DFT results

DFT-LDA gives MgCuPI [No. 25] (remark: doubtful: it includes the strain energy of another functional's geometry) a formation energy from the elements of -0.33 eV per atom. r²SCAN predicts that Hf2ZrAuN [P4/mmm] has an electronic density of states near the Fermi level (within about 0.4 eV) of 0.550 states/eV per atom, a Voigt–Reuss–Hill shear modulus of 88.89 GPa, a Young's modulus (Voigt–Reuss–Hill average) of 229.1 GPa, a mixing energy relative to Hf3AuN and Zr3AuN in the Pm-3m structure of -0.173 meV per atom, a Hill-averaged Poisson ratio of 0.288 and an aggregate compressional wave velocity VP of 4.832 km/s. HSE gives Au substituting for Co in Mo2Rh3Co3 [P-6m2] (1 in 9) an electronic density of states near the Fermi level (within about 0.4 eV) of 0.436 states/eV per atom, a spin polarization ratio near the Fermi energy of 3.74 %, a net spin magnetic moment per cell of 14.84 μ_B and a maximum site-projected spin moment of 2.168 μ_B. rVV10 predicts that Mo3Pd13 [Amm2] has an electronic density of states near the Fermi level (within about 0.4 eV) of 0.932 states/eV per atom. SOGGA11 predicts that KRuTeO6 [No. 149] (remark: not the ground state; doubtful: the moment doesn't fit the electron count, so bands are partly filled on this k-mesh) has a maximum site-projected spin moment of 1.857 μ_B. HSE06+D3(BJ) gives Bi2Sb2S3Se3 [No. 26] a calculated lowest direct bandgap of 1.574 eV and a harmonic mean of the directional hole effective masses of 0.692 m_0. GGA-PBEsol predicts that LaAuZn2 [No. 63] (remark: without LO-TO splitting) has a highest-frequency Γ mode without LO–TO splitting of 193 cm^-1. GGA-PBEsol gives K2Li2TiSe4 [C222] a 50th-percentile optical transition energy of 4.924 eV. HSE predicts that Sn(P) in tavorite LiPVO4F (1 in 4) (remark: doubtful) has a calculated max. energy gap near EF of 2.525 eV. HSE06+D3 gives a 2D slab of In2TeSe [No. 8] (1 layer) a CBM effective mass of 0.35 m_0. HSEsol predicts that Mo3Al8 [No. 12] (remark: doubtful) has a calculated lowest direct bandgap of 0.539 eV. MACE-MPA-0 (machine-learned potential) gives TiNbVIr [No. 216] a lowest zone-centre optic mode frequency (negative when imaginary) of 150.5 cm^-1. HSE predicts that Ni(Cu)[0] in SrNiCuSi [No. 187] (32-atom cell, from the pure elements) (remark: doubtful: it includes the strain energy of another functional's geometry) has a formation energy of -0.47 eV. PET-MAD-S 1.6 (machine-learned potential) gives FrCuF3 [No. 140] a K0 of 42 GPa. GGA-PBEsol predicts that the (110) surface of PuIn [P4/mmm] (6.6 Å film) has a surface energy γ of 1.07 J/m². r2SCAN+SOC gives the (001) surface of WPd4 [I4/m] (3.8 Å film) (remark: doubtful: it includes the strain energy of another functional's geometry) a surface energy γ of 2.05 J/m². AM05 gives the (10-10) surface of Ti3Cu4Si2 [P-62m] (15.7 Å film) a calculated band gap of 0.00 eV. r2SCAN-L predicts that a 2D slab of ScBi2SbSe6 [No. 8] (2 layers) (remark: doubtful) has a valence band maximum below the vacuum level of 5.75 eV. PET-OMat-S (machine-learned potential) gives a (110) slab of Zr5RhZn4 [No. 123] (4.7 Å film) a surface energy γ of 1.47 J/m². HSE predicts that Sc(Sr) (site 1 of 2) in alpha-SrSiO3 [No. 15] (1 in 6) (remark: doubtful: it includes the strain energy of another functional's geometry) has an energy of substitution of 2.00 eV. PBEsol+DMFT predicts that a neutral B-on-Fe antisite in Ti2FeRh5B2 [P4/mbm] (40-atom cell) has a largest paramagnetic-state d-shell local moment at long times of 2.951 μ_B and a largest equal-time local magnetic moment of any d shell of 3.084 μ_B. HSE predicts that a (10-10) slab of CoNi2Zn [No. 166] (5.1 Å film) has a calculated band gap of 0.00 eV. r²SCAN gives Pd5Ag2Au2Sn3 [No. 44] a density of 11.96 g/cm³, an average distance from each atom to its closest neighbor of 2.766 Å, an a-axis length of 4.023 Å, a unit cell dimension b of 12.24 Å, a c lattice constant of 8.449 Å and a mean Au–neighbor distance (12 nearest neighbors) of 2.940 Å. WC predicts that Sn(Si) in Ca2Pt6Si3 [No. 157] (1 in 9) (remark: doubtful: it includes the strain energy of another functional's geometry) has an energy of substitution of 1.33 eV.